{"formula": "HfZr2", "sg": "P6/mmm", "case": "(11-20) surface, 9.9 Å film", "xc": "r2SCAN+SOC", "surface energy [J/m2]": 1.95}
{"formula": "hexagonal YHBrI", "sg": "#186", "xc": "rVV10", "remark": "without LO-TO splitting", "highest zone-center phonon frequency [cm-1]": 980}
{"formula": "Nb4VRu", "sg": "P4/mmm", "case": "Cu substituting for Ru, 1 in 4", "xc": "PET-MAD-S 1.6 (machine-learned potential)", "substitution energy [eV]": 1.23}
{"formula": "orthorhombic SrNi2ZnF8", "sg": "#65", "xc": "PET-OMat-S (machine-learned potential)", "bulk modulus [GPa]": 85}
{"formula": "tetragonal Ta2Al", "sg": "#140", "case": "(101) surface, film 9.9 angstroms in thickness", "xc": "WC", "work function [eV]": 3.96}
{"formula": "Au4In7Bi", "sg": "P-43m", "case": "Zn substituting for In (site 1 of 3), 1 in 14", "xc": "HSE06", "substitution energy [eV]": 0.25}
{"formula": "hexagonal CaHf3N4", "sg": "#194", "case": "neutral N interstitial (N_i), 48-atom supercell, elemental reference states", "xc": "r2SCAN+SOC", "remark": "doubtful: it includes the strain energy of another functional's geometry", "formation energy [eV]": 2.32}
{"formula": "monoclinic Ga5Al7", "sg": "#12", "xc": "MACE-MPA-0 (machine-learned potential)", "shear modulus (Hill average) [GPa]": 12.64, "Young's modulus (Hill average) [GPa]": 35.71, "Poisson's ratio (Hill average)": 0.413, "longitudinal speed of sound in a polycrystal [km/s]": 4.434, "transverse speed of sound in a polycrystal [km/s]": 1.709, "elastic Debye temperature [K]": 223.6}
{"formula": "tetragonal Zr2MoGe2", "sg": "#127", "xc": "PBEsol+DMFT", "largest lasting moment of a d shell in the paramagnet [μB]": 0.108, "largest instantaneous moment of a d shell [μB]": 1.745, "mass enhancement of the quasiparticles": 1.068}
{"formula": "trigonal MgZrSb2", "sg": "#164", "case": "Ag dopant on a Mg site (Ag_Mg), 1 in every 9 substituted", "xc": "r2SCAN", "lattice constant a [Å]": 4.137, "lattice constant c [Å]": 6.891, "mean distance from the doped site to its 6 nearest neighbours [Å]": 2.936, "change in volume per atom [%]": -0.365}
{"formula": "In2Se", "sg": "P63/mmc", "case": "(0001) surface, 5.6 Å film", "xc": "LDA", "remark": "doubtful: it includes the strain energy of another functional's geometry", "surface energy [J/m2]": 0.37}
{"formula": "monoclinic Ta2PdSe6", "sg": "#12", "case": "neutral Ta-site vacancy (V_Ta), 27-atom supercell, elemental reference states", "xc": "TM", "remark": "doubtful: it includes the strain energy of another functional's geometry", "formation energy [eV]": 5.25}